DFT results

With HISS, we obtain for the (V_Si + V_Si) complex in silicon (N↑ − N↓ equivalent to 0 μB at q = 0 and 1 μB at q = -1) (remark: may be a broken-symmetry spin state; the spin is unsure; this method missed its lab check) an ε(0/-) − E_v of 1.01 eV and an E_c − ε(0/-) of 0.41 eV.